{"compound": "Bi₂Pb₂Te₅", "space_group": "P3̄m1, #164", "system": "Al_Pb, sublattice concentration 1/8", "method": "rVV10", "substitution energy E_sub [eV]": 0.27}